Crystal  Symmetry  System  Functional  Remark  Result
InGa3As2Sb2  Cm  -  DFT-r2SCAN  -  formation energy -0.31 eV per atom
Pt3Pd2Cu  P-3m1  -  DFT-r2SCAN  -  volume 14.6 Å³ per atom
BaRhPd2Ga4  R-3m  (11-20) surface, 10.6 Å film  DFT-r2SCAN  -  surface energy 0.93 J/m²
HfAuCu4  F-43m  neutral Cu vacancy, 24-atom cell  DFT-r2SCAN  -  mean outward shift of the defect site's first shell of neighbours -0.074 Å; largest shift of a host atom 0.084 Å
lanthanum manganese rhodium boride La₂MnRh₄B₄  C2/m, No. 12  -  DFT-r2SCAN  -  density 8.385 g/cm³; mean distance to the nearest neighbour 2.303 Å; lattice constant a 5.457 Å; lattice constant b 11.37 Å; lattice constant c 5.692 Å; β of the conventional cell 117.9 °
Al₆P₂As₃Sb  P3m1, No. 156  substitutional Te impurity at the As site (site 3 of 3), on 1 of 12 sublattice sites  r²SCAN+D4  -  substitution energy 1.50 eV
α-Ta₂C  P3̄m1, No. 164  substitutional Lu impurity at the Ta site, on 1 of 18 sublattice sites  DFT-PBEsol  -  density of states within about 0.4 eV of the Fermi level 0.424 states/eV per atom
intermetallic PdAuAgIn (100) surface  I4̄m2, No. 119  thickness t = 6.2 Å  DFT-PBEsol  -  work function 4.55 eV
Ruddlesden-Popper Ba₂ZrO₄  I4/mmm, No. 139  substitutional Ca impurity at the Zr site, on 1 of 5 sublattice sites  DFT-PBEsol  -  substitution energy 6.83 eV
barium vanadium oxide BaV₃O₈  P2₁/m, No. 11  substitutional Sr impurity at the Ba site, on 1 of 4 sublattice sites  PBE0  doubtful  computed widest gap near the Fermi level 3.553 eV
Ca5Au2  C2/c  (001) surface, 11.4 Å film  DFT-r2SCAN  -  mean distance to the nearest neighbour 2.961 Å; distance between the film's outermost nuclei 10.10 Å; shortest distance between two atoms 2.820 Å
Zn5S2Te3  I-4m2  -  PET-OMat-S (machine-learned potential)  -  volume 25.5 Å³ per atom
intermetallic Sc₂PtPd  -  (110) surface slab, thickness of about 9 Å, with substitution of the outermost Pd by Ni  DFT-HSE06  -  computed band gap 0.00 eV
intermetallic MgLaZn₂In  I4̄m2, No. 119  neutral antisite La on the In sublattice, 25-site supercell  DFT (LDA)  -  density of states within about 0.4 eV of the Fermi level 0.519 states/eV per atom
lanthanum platinum gallium nitride LaPtGaN  P4/nmm, No. 129  neutral antisite Ga on the Pt sublattice, 32-atom host supercell, chemical potentials taken from the elemental phases  DFT-HSE06  doubtful: it includes the strain energy of another functional's geometry  formation energy 1.31 eV
SrGa5  P6/mmm  -  DFT-PBEsol  without LO-TO splitting  highest zone-center phonon 177 cm⁻¹
cesium sodium arsenide Cs₃Na₃As₂  R3̄m, No. 166  -  DFT-r2SCAN  -  lattice constant a 6.730 Å; lattice constant c 24.97 Å
intermetallic Ta₅Ru (010) surface  Cmmm, No. 65  thickness t = 6.8 Å  vdW-DF2  -  work function 5.03 eV
intermetallic ZrIrGa₅  P4/mmm, No. 123  substitutional Hf impurity at the Zr site, on 1 of 4 sublattice sites  DFT-HSE06  -  density of states within about 0.4 eV of the Fermi level 0.301 states/eV per atom
intermetallic Ru₂CuAl₃  P4/mmm, No. 123  neutral O at an interstitial site, 24-atom host supercell, chemical potentials taken from the elemental phases  DFT-PBEsol  -  formation energy -2.01 eV
intermetallic Pt₂NiAl₃  R3m, No. 160  -  DFT-HSE06  -  formation energy -0.72 eV per atom
MgZr4Cu  P4/mmm  (110) surface, 8.8 Å film  MACE-MPA-0 (machine-learned potential)  -  surface energy 1.42 J/m²
Hg2CuTi-type Mn₂CoGe  -  substitutional Zn impurity at the Co site, on 1 of 8 sublattice sites  DFT-r2SCAN  doubtful  density of states within about 0.4 eV of the Fermi level 0.539 states/eV per atom; spin polarisation near the Fermi level 16.26 %; net spin moment of the cell 21.26 μB; largest spin moment on one atom 3.503 μB
Cs2TlCl5  I4mm  (100) surface, 19.3 Å film  DFT-PBEsol  -  computed smallest direct gap 2.286 eV